Calculations on Li2RbPSeS3 in Cm with r2SCAN+D4 yield a me* of 0.63 m_e. With DFT-r2SCAN, we obtain for NbInNa₂O₄ in I4̄2m a me* of 0.61 m_e. With DFT-PBEsol, we obtain for ZnNaRbO₂ in C2/m a me* of 0.28 m_e. With DFT-PBEsol, we obtain for SnCd₄Te₅ in Imm2 a me* of 0.50 m_e.